* Cs6MgSc4TiS12(0 1 0) slab in P2/m: DFT-r2SCAN surface energy 0.3 J m-2
* LuZrO3F in P21: DD-r2SCANH with spin-orbit coupling minimum direct energy gap less the fundamental gap with the dielectric-dependent hybrid DD-r²SCANH 0.13 eV
* Sr2TaP2 in C2/m: DFT-r2SCAN calculated density 5.02 g/cm^3, decomposition energy ΔE_d (compound minus competing phases) 231 meV atom⁻¹, atomisation energy per atom 4.57 eV/atom, DOS(E_F) 0.49 per eV per atom
* Rb8Cu3Pd9S16 in P2/m: DFT-HSE06 theoretical lowest direct bandgap 1.52 eV
* Zn2SeS in Pca21: AMSET (on r2SCAN's bands) μ_n in the cell 343.5 cm²/Vs, hole drift mobility in the PV cell 27.0 cm²/Vs
* KSiON in Ima2: DFT-r2SCAN calculated density 3.01 g/cm^3, decomposition energy ΔE_d (compound minus competing phases) 61 meV atom⁻¹, atomisation energy per atom 5.10 eV/atom
* CoNiGe in P63/mmc: DFT-r2SCAN highest magnetic moment on any atom 1.56 Bohr magnetons, volume magnetization μ_0M 0.00 T, unsigned degree of spin polarisation at E_F 0.00 %, ferromagnetic stabilization energy relative to the lowest competing magnetic order -69 meV per magnetic atom
* Sr4ZnO5 in P-1: DFT-r2SCAN net magnetization 0.0 μB per atom
* Ag2GaBO4 in Cmc21: DFT-r2SCAN calculated density 6.65 g/cm^3, atomisation energy per atom 4.74 eV/atom
* Sr2MgAlN3 in P41: DFT-r2SCAN calculated density 4.27 g/cm^3, decomposition energy ΔE_d (compound minus competing phases) 26 meV atom⁻¹, atomisation energy per atom 4.39 eV/atom
* CaLaMnTaO6 in P21: r2SCAN+U cell volume per atom 13 A^3/atom
* MgSc4ON4 in I4/m: DFT-HSE06 theoretical lowest direct bandgap 2.38 eV
* W3OsC4 in P-6m2: DFT-r2SCAN calculated density 15.97 g/cm^3, decomposition energy ΔE_d (compound minus competing phases) 161 meV atom⁻¹, atomisation energy per atom 7.78 eV/atom, DOS(E_F) 0.24 per eV per atom
* FeCuAsI in P21/c: PET-OMat, harmonic, on a structure that the potential relaxed and DFT didn't lowest zone-center optical phonon frequency (MLIP, imaginary shown as negative) -39 cm-1, maximum phonon frequency at Γ from a machine-learned interatomic potential (no NAC) 313 cm-1, lowest phonon frequency at cell-doubling wavevectors from a machine-learning potential (negative if imaginary) -39 cm-1, frequency of the most unstable phonon mode with a machine-learned interatomic potential (negative, or 0 if all modes are stable) -39 cm-1, phonon ω_max (MLIP) 313 cm-1
* FeZrF7 in C2/m: r2SCAN+U+rVV10 cell volume per atom 13 A^3/atom
* Mn2GeSe5 in P-3: r2SCAN+rVV10 E_form -0.6 eV/atom